First-principles data

Task: estimate the EV93 result for CaRhO₆Br in P312 (constrained to the SrRhO₆Br lattice).
Answer: reciprocal of the direction-averaged inverse hole effective mass 1.870 m_0

Task: estimate the GGA-PBEsol result for SnGeSi₄N₈ in Pm (remark: doubtful).
Answer: reciprocal of the direction-averaged inverse hole effective mass 1.451 m_0

Q: What does rVV10 give for C₁₆H₂₄B₂P₂ in P1̄ (P = 0.5 GPa)?
A: The reciprocal of the direction-averaged inverse hole effective mass is 1.851 m_0.

Q: What does GGA-PBEsol give for K3TaSeTe3 in R3m (+0.5% uniaxial strain along [0001])?
A: The reciprocal of the direction-averaged inverse hole effective mass is 0.642 m_0, the elastic strain energy is 0.053 meV/atom and the applied uniaxial stress (σ > 0 for tension) is 0.101 GPa.

Q: What does PBEsol+D3(BJ) give for C₂₂H₃₂Te₄ in P1̄?
A: The reciprocal of the direction-averaged inverse hole effective mass is 1.141 m_0.

Task: estimate the optB88-vdW result for SrBiO₃ in P2₁/c (remark: doubtful).
Answer: reciprocal of the direction-averaged inverse hole effective mass 0.962 m_0

Task: estimate the rVV10 result for C₂₆H₂₆S₂ in P1̄ (P = 4 GPa) (remark: doubtful).
Answer: reciprocal of the direction-averaged inverse hole effective mass 1.132 m_0

Q: What does LDA give for InAl₅P₆ in C222 (under biaxial strain of -2.25% in the (001) plane, other dimensions fixed)?
A: The reciprocal of the direction-averaged inverse hole effective mass is 0.336 m_0.

Q: What does r²SCAN give for CaPAsO₆ in P312 (constrained to the CaSbAsO₆ lattice) (remark: doubtful)?
A: The reciprocal of the direction-averaged inverse hole effective mass is 4.189 m_0.

Task: estimate the rev-vdW-DF2 result for CF₅NS₂ in P1̄ (+1% biaxial strain parallel to (100)) (remark: doubtful).
Answer: reciprocal of the direction-averaged inverse hole effective mass 6.302 m_0

Q: What does WC give for SrCaS2O8 in R-3 (+1.6% uniaxial strain along [0001])?
A: The reciprocal of the direction-averaged inverse hole effective mass is 2.652 m_0.

Task: estimate the GGA-PBEsol result for calcium scandium oxide in Pnma (+4.5% uniaxial strain parallel to [010]).
Answer: reciprocal of the direction-averaged inverse hole effective mass 1.769 m_0, elastic strain energy 19.74 meV/atom and applied uniaxial stress (σ > 0 for tension) 11.93 GPa

Q: What does r²SCAN give for NaRa2ReO6 in Fm-3m (remark: doubtful)?
A: The reciprocal of the direction-averaged inverse hole effective mass is 3.834 m_0.

Q: What does GGA-PBEsol give for chalcopyrite magnesium silicon diphosphide in I4̄2d (+0.5% uniaxial strain parallel to [100])?
A: The reciprocal of the direction-averaged inverse hole effective mass is 0.339 m_0, the median optical excitation energy is 4.375 eV, the elastic strain energy is 0.108 meV/atom and the applied uniaxial stress (σ > 0 for tension) is 0.349 GPa.

Task: estimate the vdW-DF-C09 result for Hf₃ZrO₈ in P4̄m2 (-1% biaxial strain parallel to (001)) (remark: doubtful).
Answer: reciprocal of the direction-averaged inverse hole effective mass 1.169 m_0

Q: What does optB88-vdW give for MgCu2F12 in P-4m2 (remark: doubtful: the gap is so narrow that the bands may be inverted)?
A: The reciprocal of the direction-averaged inverse hole effective mass is 2.040 m_0.